Within RPBE, Nb6AsSe2 (space group Pnnm) (remark: +0.95 eV on another face) is found to have an adsorption energy of C by RPBE of 0.69 eV.

Within RPBE, the (100) surface of tetragonal MnFeAs (space group P4/nmm) (slab: large) is found to have an adsorption energy of C by RPBE of 2.06 eV, an adsorption energy of O by RPBE of -0.84 eV and an adsorption energy of C less that of O by RPBE of 2.90 eV.

Within RPBE, IrPt6CuSi4(111) (space group P-43m) is found to have an adsorption energy of C by RPBE of 3.14 eV, an adsorption energy of O by RPBE of 0.29 eV and an adsorption energy of C less that of O by RPBE of 2.85 eV.

The (110) surface of Heusler Ni2MnSn (space group Fm-3m) was studied in RPBE, where its adsorption energy of C by RPBE equals 2.04 eV, its adsorption energy of O by RPBE equals 0.05 eV and its adsorption energy of C less that of O by RPBE equals 1.99 eV.

Within RPBE, Pr4Ni25(0001) (space group R-3m) is found to have an adsorption energy of C by RPBE of 1.99 eV, an adsorption energy of O by RPBE of 0.25 eV and an adsorption energy of C less that of O by RPBE of 1.74 eV.

Within RPBE, ScNbSi2 (space group P2_1/m) is found to have an adsorption energy of C by RPBE of 2.15 eV.

Pt19Ag6Au5B4(001) (space group P1) was studied in RPBE, where its adsorption energy of C by RPBE equals 3.37 eV, its adsorption energy of CH3 by RPBE equals 0.66 eV and its adsorption energy of C less that of CH3 by RPBE equals 2.71 eV.

Within RPBE, the (0001) surface of Rh5Ge3 (space group P-3m1) is found to have an adsorption energy of C by RPBE of 2.17 eV.

Co2AlGe2(0001) (space group P-3m1) was studied in RPBE, where its adsorption energy of C by RPBE equals 3.07 eV, its adsorption energy of CH3 by RPBE equals 0.79 eV and its adsorption energy of C less that of CH3 by RPBE equals 2.28 eV.

BiRh2Te3(001) (space group P2_1) was studied in RPBE, where its adsorption energy of C by RPBE equals 4.32 eV, its adsorption energy of CH3 by RPBE equals 1.03 eV and its adsorption energy of C less that of CH3 by RPBE equals 3.29 eV.

Within RPBE, Co2NiIr(001) (space group Cmcm) is found to have an adsorption energy of C by RPBE of 1.90 eV.

AcPtPb(11-21) (space group P-62m) was studied in RPBE, where its adsorption energy of C by RPBE equals 3.44 eV, its adsorption energy of CH3 by RPBE equals 0.78 eV and its adsorption energy of C less that of CH3 by RPBE equals 2.65 eV.

half-Heusler NiZnSb(110) was studied in RPBE, where its adsorption energy of C by RPBE equals 3.21 eV, its adsorption energy of CH3 by RPBE equals 1.05 eV and its adsorption energy of C less that of CH3 by RPBE equals 2.16 eV.

Within RPBE, SmPd2Pb(10-12) (space group P6_3/mmc) is found to have an adsorption energy of C by RPBE of 2.95 eV, an adsorption energy of CH3 by RPBE of 0.74 eV and an adsorption energy of C less that of CH3 by RPBE of 2.20 eV.

rock-salt SrO(100) (space group Fm-3m) was studied in RPBE, where its adsorption energy of C by RPBE equals 4.82 eV.

Within RPBE, Ni2SnSb(11-22) (space group P-6m2) (slab: large) is found to have an adsorption energy of C by RPBE of 3.36 eV, an adsorption energy of CH3 by RPBE of 0.77 eV and an adsorption energy of C less that of CH3 by RPBE of 2.59 eV.

Heusler ScPd2Sn(110) (space group Fm-3m) (slab: large) was studied in RPBE, where its adsorption energy of C by RPBE equals 2.56 eV, its adsorption energy of CH3 by RPBE equals 0.85 eV and its adsorption energy of C less that of CH3 by RPBE equals 1.71 eV.

The (112) surface of Hf2Ir2SnTe (space group P-4m2) was studied in RPBE, where its adsorption energy of C by RPBE equals 2.94 eV.

Within RPBE, ScRhZrRuTe2(11-20) (space group R3m) is found to have an adsorption energy of C by RPBE of 2.80 eV.

Within RPBE, Ba8SnO6(001) (space group I4/mmm) is found to have an adsorption energy of C by RPBE of 3.37 eV.

The (0001) surface of Co18Ni14IrCu11 (space group R3m) was studied in RPBE, where its adsorption energy of C by RPBE equals 4.11 eV.

Within RPBE, Sc2Pd6Be(111) (space group Fm-3m) is found to have an adsorption energy of C by RPBE of 3.71 eV, an adsorption energy of CH3 by RPBE of 0.93 eV and an adsorption energy of C less that of CH3 by RPBE of 2.78 eV.

CrP2(010) (space group Cmc2_1) (slab: large) was studied in RPBE, where its adsorption energy of C by RPBE equals 3.00 eV, its adsorption energy of O by RPBE equals 0.40 eV and its adsorption energy of C less that of O by RPBE equals 2.60 eV.

PtInSn(110) (space group P4/mbm) was studied in RPBE, where its adsorption energy of C by RPBE equals 3.75 eV, its adsorption energy of CH3 by RPBE equals 0.86 eV and its adsorption energy of C less that of CH3 by RPBE equals 2.90 eV.

The (011) surface of NiPt3Si4 (space group Pm) was studied in RPBE, where its adsorption energy of C by RPBE equals 3.19 eV, its adsorption energy of O by RPBE equals -0.23 eV and its adsorption energy of C less that of O by RPBE equals 3.42 eV.

Rh5Bi8(100) (space group C2/m) was studied in RPBE, where its adsorption energy of C by RPBE equals 3.62 eV.

Within RPBE, LaMo6Te8(10-11) (space group R-3) (slab: large) is found to have an adsorption energy of C by RPBE of 2.51 eV.

Cr3Nb9S16(010) (space group P2_1) was studied in RPBE, where its adsorption energy of C by RPBE equals 1.60 eV.

Within RPBE, LaCoGe3(100) (space group I4mm) is found to have an adsorption energy of C by RPBE of 2.59 eV, an adsorption energy of CH3 by RPBE of 0.86 eV and an adsorption energy of C less that of CH3 by RPBE of 1.73 eV.

Within RPBE, the (0001) surface of Pd3Ga2Sn4 (space group P-3m1) (slab: large) is found to have an adsorption energy of C by RPBE of 4.69 eV, an adsorption energy of CH3 by RPBE of 0.99 eV and an adsorption energy of C less that of CH3 by RPBE of 3.70 eV.

HoPd2Ge(101) (space group Pnma) was studied in RPBE, where its adsorption energy of C by RPBE equals 3.15 eV, its adsorption energy of CH3 by RPBE equals 0.58 eV and its adsorption energy of C less that of CH3 by RPBE equals 2.58 eV.

The (113) surface of Ir3Pt19Cu2Si12 (space group P-42m) was studied in RPBE, where its adsorption energy of C by RPBE equals 3.10 eV.